Calculated properties

crystal & space group & system & functional & remark & result & lab value \\
\hline
α-cristobalite silicon dioxide & - & (001) surface plane, film thickness 8.8 Å & DFT (PBEsol) & - & γ_surf 2.09 J m⁻² & SiO2 (phase not stated): mean surface energy = 0.307 J/m² (silica) \\
CdZn2S3 & P3m1 & Ga_Cd (site 2 of 2), on 1 of 6 sublattice sites & DFT (PBEsol) & - & calculated widest band gap in the vicinity of the Fermi level 1.094 eV; calculated energy separation between the highest filled and lowest empty states 0.000 eV & - \\
6R-calcium disilicide & - & (11-20) surface plane, film thickness 9.7 Å & PBE+D3(BJ) & - & D(E) averaged from about 0.2 eV below to about 0.2 eV above EF 0.346 states/eV per atom & - \\
InBP2 & P3m1 & - & DFT (PBEsol) & - & D(E) averaged from about 0.2 eV below to about 0.2 eV above EF 0.141 states/eV per atom & - \\
In2BAs3 & P3m1 & (11-20) surface plane, film thickness 6.1 Å & PBE+D3(BJ) & doubtful: it includes the strain energy of another functional's geometry & γ_surf 0.34 J m⁻² & - \\
HfMoN2 & P-6m2 & W_Mo, on 1 of 9 sublattice sites & DFT (PBEsol) & - & unit-cell edge length a 2.972 Å; c 5.528 Å; average nearest-neighbor distance at the 6-coordinate dopant site 2.129 Å; ΔV/V (per-atom volumes) 0.038 % & - \\
WMo3N4 & P-6m2 & v_Mo[0] (site 2 of 2), 32-atom simulation cell, with respect to the elemental phases & DFT-LDA & - & E_form 0.27 eV & - \\
CuPt-ordered GaAlAs2 & - & (11-20) surface plane, film thickness 6.0 Å & DFT (PBEsol) & - & calculated minimum vertical band gap 0.382 eV & - \\